Computed values

| Formula | Symmetry | System | Method | Remark | Result |
|---|---|---|---|---|---|
| HCN adsorbate on the Al/Sc-terminated Al₃Sc(111) facet | - | - | rev-vdW-DF2 | - | zero-point energy change on adsorption 0.03 eV; net Bader charge on the adsorbate -2.71 e; work function change on adsorption (one adsorbate per 1.16 nm²) -0.16 eV; highest harmonic wavenumber of the adsorbate 2870 cm-1 |
| non-crystalline In-Zn oxide of metal composition In:Zn = 2:1 | - | In atom (bonded to 6 O at 2.14 to 2.39 Å), melt-quench model no. 2, without defects | r2SCAN with semicore states | such values missed their lab check, which had only other elements; a learned potential made the glass | quadrupole coupling C_Q of ¹¹⁵In 234 MHz |
| O2 adsorbed on fluorinated β-Ga2O3(010), with 2.9 terminal F and 8.7 bridging F per nm² | - | coverage 0.73 per nm², intact | ωB97M-V//r2SCAN+rVV10 | not checked against measurements; the surface is metastable, as it has a lower form | adsorption energy (negative if bound) -0.27 eV |
| one Pb atom on free-standing pristine monolayer GaSe | - | where it lands | r2SCAN+rVV10 | - | Bader charge of Pb 0.14 e; Hirshfeld moment of Pb 1.50 μB; net spin moment 2 μB; shortest Pb-Se distance 2.85 Å |
| amorphous WO₃, OH coverage 4.1 nm⁻² (native WOx model) | - | reaction Ru(cymene)(chd) → C16H21Ru* + H* (by C-H scission; Ru(cymene)(chd) = (1,3-cyclohexadiene)(p-cymene)ruthenium), 1.46 nm² periodic slab, gas held at 10 Pa | transition-state theory on r2SCAN+rVV10 | this method missed its lab check on sticking probabilities; a lower path may exist; an electron probably moves on adsorption; one patch of a glass that a learned potential made; the adsorbed molecule is an ion; with estimated vibrations | log10 of the prefactor of the reaction from the adsorbed state in s⁻¹ (250 °C) 13.5; log10 of the rate constant of the reaction from the adsorbed state in s⁻¹ (250 °C) -0.3 |
| one Cu interstitial in carbon-doped oxide (SiCOH) with a methyl-to-Si ratio of 1/3 | - | charge state 0, averaged over the lowest-energy site in each cell | DD-PBE0 on r2SCAN geometries | not checked against measurements; the glass is a bond-switching model | solution energy (against a free Cu atom) 0.27 eV |
| B11 TiAu | - | structure optimized with r2SCAN | r2SCAN + SOC + Boltzmann transport with a constant mean free path | the same calculation in r2SCAN missed its lab check; so anisotropic that a polycrystal's value can lie far from the mean | apparent carrier density from the size of the mean Hall coefficient at 295 K 5.37 ×10²² cm⁻³; Hall mobility at 295 K per nm of mean free path 0.819 cm²/(V s) |
| a-InGaZnO₄ obtained at a quenching rate of 3 K ps⁻¹ | - | O atom (bonded to 2 In and 1 Ga; to 2 In, 1 Ga and 1 Zn without the defect; 2.42 Å from the defect) at an O vacancy holding one H (charge -1; as H on metal; the missing O was bonded to 3 In; nearest metals In at 1.6 Å, In at 2.1 Å, In at 2.2 Å, Ga at 2.9 Å and Ga at 3.5 Å) | r2SCAN | such values missed their lab check; a learned potential made the glass; metals trap two of the electrons, and in HSE06 such forms are almost never as stable as charge +1 | quadrupole coupling C_Q of ¹⁷O 3.69 MHz; field-gradient asymmetry η 0.26 |
| monoclinic HfO2 | P21/c | Ca on Hf's site, net spin 1 μB at charge -1 and 0 μB at charge -2 | r2SCAN | one charge is never the lowest (negative U); the host also self-traps holes; such energies were too low in their lab check | vertical photoionization energy (hole release from charge -1) 0.67 eV |
| rutile TiO₂ supercell (8 formula units) containing 1 oxygen vacancy and 2 Y substituting for Ti | - | lowest-energy configuration found, (110) film under -2% biaxial strain, space group Cm, ideal rutile axes with a ≤ b | PBEsol | the same calculation in r2SCAN+rVV10 missed its lab check; for one orientation of the dopants; the cell is polar, so this may be a frozen ferroelectric's response; its symmetry isn't settled; r2SCAN+rVV10 missed a lab check of how strain shifts anatase's soft mode; undoped rutile TiO2 comes out much too soft | soft-mode frequency along a 45 cm-1; soft-mode frequency along b 259 cm-1; soft-mode frequency along c -4 cm-1; soft-mode share of the ionic permittivity along a 0.30; soft-mode share of the ionic permittivity along b 0.21; soft-mode share of the ionic permittivity along c 0.62 |
| amorphous In-Ga-Zn-O (In:Ga:Zn = 1:1:2) | - | O atom (bonded to 2 In and 2 Zn; 3.91 Å from the defect) at an O vacancy holding one H (charge +1; as H on metal; the missing O was bonded to 1 In, 1 Ga and 2 Zn; nearest metals Zn at 1.6 Å, In at 2.0 Å, Ga at 2.5 Å, Zn at 3.1 Å and Zn at 3.3 Å) | r2SCAN | such values missed their lab check; a learned potential made the glass; includes a lasting rearrangement of the glass | quadrupole coupling C_Q of ¹⁷O -1.97 MHz; field-gradient asymmetry η 0.63 |
| +2 charged peroxide defect (self-trapped holes) in amorphous indium gallium zinc oxide (In:Ga:Zn = 1:2:1) | - | within a few Å of an O site at the valence band maximum, originally coordinated to one Ga (1.88 Å) and three Zn (1.95, 2.00, 2.08 Å) | HSE06 (relaxed in HSE06) | a learned potential made the glass; not checked against measurements, and a related check on crystals missed; one site in one model | transition level below conduction band (+2/0) 1.70 eV; transition level above valence band (+2/0) 1.04 eV |
| amorphous In-Ga-Zn-O (In:Ga:Zn = 5:1:6) | - | Zn atom (bonded to 4 O at 1.93 to 2.04 Å), melt-quench model no. 4, without defects | r2SCAN with semicore states | such values missed their lab check; a learned potential made the glass | quadrupole coupling C_Q of ⁶⁷Zn -20.7 MHz |
| unmodified cobalt (0001) | - | ordered monolayer of the alkyne C6H10 (R-C≡CH → RCC* + ½ H2, R = butyl), coverage 3.81 molecules nm⁻², 1 per surface cell | rev-vdW-DF2 | this kind of calculation missed its lab check; such tilts were far too large | tilt of the tails from the surface normal 53 degrees |
| the gas-phase dissociation nHexNH2⁺ → CH3CH2CH2CH2CH2CH2⁺ (rearranged) + NH2 | - | parent molecule: hexylamine | ωB97M-V//ωB97X-D3(BJ) | not checked against measurements | dissociation energy at 0 K 1.87 eV |
| O loss from adsorbed CH₃O to give CH₃* and O* on β-Mo₂N(001) with Mo/N termination | - | - | optB88-vdW//rev-vdW-DF2 | not checked against measurements | reaction energy (each species adsorbed separately) -0.65 eV |
| gaseous MoO2Cl(OtBu) | - | name: (tert-butoxo)chlorodioxomolybdenum | ωB97X-D3(BJ) | - | Hirshfeld charge on the Mo atom 0.92 e; Hirshfeld charge on each lone O on the central Mo -0.34 e; Hirshfeld charge on the Cl atom -0.19 e; Hirshfeld charge on the tert-butoxo ligand -0.05 e |
| missing O atom near the interface of amorphous HfO₂ with amorphous InGaZnO₄ | - | 1.9 Å into the amorphous HfO2 from interface 1, total charge +2, reaction: H in the O vacancy + H on a nearby anion → the vacancy + H2 | HISS | one path at one site in one model; the reactants have a lower arrangement; not checked against measurements | forward barrier 0.62 eV; reaction energy (final less initial state) 0.10 eV |
| bare monoclinic ZrO2(-111) | - | reaction SiMe3(NMe2) → SiMe3* + NMe2* (dissociative adsorption), 1.33 nm² cell | r2SCAN+rVV10 | this method missed its lab check on barriers; a lower path may exist | activation barrier (from the adsorbed state) 0.99 eV; transition-state energy (relative to the separated reactants) -0.35 eV; reverse barrier 0.63 eV; overall barrier (largest rise from any state to a later one) 0.99 eV |
| the aqueous cleavage of the Si-Si bond of Si(OSiH3)3-SiH3 (a cluster model of silicon under its native oxide) by HF | - | 3 further explicit waters, etchant at 1 mol/L, associative path | ωB97M-V/C-PCM//B3LYP-D4 | this method missed its lab check; the change with temperature is unreliable | log10 of the Eyring rate per bond in s⁻¹ (80 °C, 1 mol/L of etchant) -6.0 |
| wurtzite-type AlN with zinc substituted on 16.7% and hafnium on 16.7% of the cation sites | - | single-domain (0001) epitaxial film, -1% biaxial strain, alloy modeled by one Al₃₂Zn₈Hf₈N₄₈ SQS | LDA | the same calculation in r2SCAN+rVV10 missed its lab check | piezoelectric constant d33,f of a clamped film (along its normal) 7.28 pm/V |
| AlN(0001) surface with 75% of the surface Al sites terminated by OH and 25% by H₂O | - | band of the O-H stretch of weakly hydrogen-bonded OH bonded to Al (the higher in wavenumber of 2 such; one mode per cell), in-plane cell area of 1.0 nm² | PBEsol | not checked against measurements; the slab has an unscreened polarization field | infrared intensity (per cell, field normal to the surface) 7.3 km/mol |
| amorphous Al₂O₃ film with Mo(110) top and bottom electrodes and 6.2 × 10¹⁴ cm⁻² of extra oxygen | - | O atom (bonded to 3 Al at 1.74 to 1.92 Å; 3.1 Å from the defect's centre; 3.5 Å into the amorphous Al2O3 from the electrode's outer plane) at interstitial N (1.3 Å outside the electrode's outer plane) in a stack | LAK ΔSCF on r2SCAN geometries | atoms' shifts narrowly missed their lab check; one small model of the interface; the stack has a lower, rebuilt form; includes a wider rearrangement of the stack | core-level O 1s binding-energy shift (relative to the same atom without the defect) -0.62 eV |
| SiI₃N(CH₃)₂/TiSi(210) (Si termination, lattice parameters b < c < a) | - | - | rev-vdW-DF2 | this method missed its lab check | adsorption energy (negative if bound) -1.37 eV; formation energy (against CH4(g), NH3(g), SiH4(g), HI(g) and H2(g)) -2.03 eV |
| In vacancy with 3 added H atoms near the amorphous Al₂O₃/bixbyite In₂O₃(001) interface | - | at a depth of 3.7 Å from interface 1 in bixbyite In₂O₃ | HISS | one site in one model; the same calculation in HSE06 missed its lab check | transition level above valence band of bixbyite In2O3 (+1/0) 1.11 eV |
| coherent epitaxial Ir film on Mg(0001) | - | - | rev-vdW-DF2 | the same calculation in r2SCAN+rVV10 missed its lab check on wetting | energy per atom to add monolayer 1 from the unstrained bulk metal (negative if it wets) 1.42 eV; energy per atom to add monolayer 2 from the unstrained bulk metal 1.12 eV; energy per atom to add monolayer 3 from the unstrained bulk metal 0.60 eV; change in surface energy from the first monolayer, against the bulk metal 2.58 J/m²; binding energy per atom of the first monolayer against free atoms (positive if bound) 6.29 eV; energy per atom to bury the first monolayer under the substrate's top layer -1.44 eV |
| gaseous OsOCl3⁻ | - | singlet, anion of: trichlorooxoosmium | PBE0-D3(BJ)//ωB97X-D3(BJ) | - | electronic energy of the triplet relative to the singlet 0.29 eV |
| antipolar orthorhombic (Pbca) Hf0.5Zr0.5O2 with Si on 6.25% of the cation sites | - | clamped to the polar phase's (001) plane at -2% biaxial strain, in its own lowest orientation, one quasi-random Hf15Zr15Si2O64 cell | HSE06 on r2SCAN+rVV10 geometries | not checked against measurements | computed band gap (counting any defect levels) 5.30 eV |
| hydroxylated hexagonal La₂O₃(0001) at a coverage of 10.0 OH per nm² | - | reaction O-H* + HfCl4 → O-HfCl3* + HCl (first ligand exchange), A = 1.20 nm² per surface cell | rev-vdW-DF2//r2SCAN+rVV10 | not checked against measurements; other bonds change too | adsorption energy before reaction (negative if bound) -3.45 eV; reaction energy (from the separated reactants to the separated products) -1.83 eV; reaction energy (from the separated reactants to the adsorbed products, before desorption) -2.52 eV; desorption energy of the gaseous product 0.69 eV |
| Mn at the Σ5 (001) twist grain boundary in fcc Cu | - | one solute atom per 0.64 nm² | r2SCAN | this method missed its lab check | segregation energy from a substitutional site in bulk Cu (negative if bound) (most stable site) -0.24 eV |
| the gas-phase reaction IrCp(CO)(thf) → IrCp(thf) + CO | - | thf: tetrahydrofuran | PBE0-D3(BJ) | - | Ir-C distance to the leaving ligand in the reactant 1.806 Å; total Wiberg-Mayer bond order to the leaving ligand 1.37; relaxed force constant of the bond that breaks 487 N/m; Bader charge on the leaving ligand in the reactant -0.34 e; electronic dissociation energy to unrelaxed fragments 339 kJ/mol |
| Rh(C2H4)F5 adsorbed on Rh(111) | - | - | rev-vdW-DF2 | some starts fell apart, so it may be short-lived | net Bader charge on the adsorbate -1.13 e; work function change on adsorption (one adsorbate per 1.01 nm²) 0.75 eV; highest harmonic wavenumber of the adsorbate 3157 cm-1 |